Computed values

hexagonal silicon carbide (SiC) in P63mc, F_i at the 30° Si-core Shockley partial in the basal plane, 4H polytype, Burgers vector 1/3⟨1-100⟩, line along ⟨11-20⟩, glide plane (0001), core structure: glide set, with its core atoms paired along the line, one defect per 12.3 Å of line | r2SCAN meta-GGA (remark: this method missed its lab check in Si) | Eb to the dislocation (Eb > 0 attractive), EF at midgap, q_core = +1, q_bulk = -1: 2.05 eV | Eb to the dislocation (q = +1, Eb > 0 attractive): 3.62 eV